Calculations on CuRhAs [P-62m] with r2SCAN yield a density of 9.327 g/cm3, an average nearest-neighbour interatomic distance of 2.494 Å, a lattice parameter along the a axis of 6.468 Å, a cell length c of 3.559 Å and an avg. NN distance at the Cu site (11 neighbors) of 2.769 Å.
Calculations on Au2ZnGeS4 [I-42m] with PBEsol yield a density of 6.610 g/cm3, an average nearest-neighbour interatomic distance of 2.327 Å, a lattice parameter along the a axis of 5.368 Å, a cell length c of 11.51 Å and an avg. NN distance at the Ge site (4 neighbors) of 2.270 Å.